{"compound": "Nb2Ba4O9", "space_group": "P6_3/m", "system": "Sr substitutional on Ba (site 3 of 3), 1 in 8", "method": "LDA", "remark": "doubtful: it includes the strain energy of another functional's geometry", "ΔE_sub [eV]": -0.14}
{"compound": "beta′-Mg9Si5", "system": "Sb substitutional on Mg (11-fold site), 1 in 18", "method": "PBEsol", "ΔE_sub [eV]": 1.14}
{"compound": "Al3Ga3In2P8", "space_group": "Pm", "system": "Ge substitutional on In (site 1 of 2), 1 in 4", "method": "SevenNet-l3i5 (machine-learned potential)", "ΔE_sub [eV]": 0.38}
{"compound": "auricupride (Cu3Au)", "system": "Nb substitutional on Cu, 1 in 24", "method": "PET-OMAD-S (machine-learned potential)", "ΔE_sub [eV]": 0.75}
{"compound": "Bi2K2RbCs3", "space_group": "P3m1", "system": "Na substitutional on Rb, 1 in 4", "method": "rMS-RPBEl", "remark": "doubtful: it includes the strain energy of another functional's geometry", "ΔE_sub [eV]": 0.22}
{"compound": "Rb4CsI5", "space_group": "R-3m", "system": "Tl substitutional on Rb (site 2 of 2), 1 in 12", "method": "PBEsol+D3(BJ)", "remark": "doubtful: it includes the strain energy of another functional's geometry", "ΔE_sub [eV]": 2.11}
{"compound": "MoZrSe3Te", "space_group": "P3m1", "system": "S substitutional on Se (site 3 of 3), 1 in 12", "method": "HSE06", "remark": "doubtful: it includes the strain energy of another functional's geometry", "ΔE_sub [eV]": -0.44}
{"compound": "L12 Ir3Nb", "system": "W substitutional on Nb, 1 in 8", "method": "PBEsol", "ΔE_sub [eV]": 1.21}
{"compound": "VNb2CN2", "space_group": "P3m1", "system": "F substitutional on C (6-fold site), 1 in 8", "method": "PET-MAD-S 1.6 (machine-learned potential)", "ΔE_sub [eV]": -1.08}
{"compound": "ZrGe2Si3N8", "space_group": "Imm2", "system": "As substitutional on N (next to 1 Ge and 3 Si), 1 in 16", "method": "r2SCAN", "ΔE_sub [eV]": 3.82}
{"compound": "TiZrSe4", "space_group": "P2/m", "system": "Cl substitutional on Se (next to 1 Ti and 2 Zr), 1 in 16", "method": "HSE06+D3(BJ)", "remark": "doubtful: it includes the strain energy of another functional's geometry", "ΔE_sub [eV]": -0.61}
{"compound": "B3 aluminum arsenide", "system": "Bi substitutional on As, 1 in 27", "method": "PBEsol", "ΔE_sub [eV]": 1.54}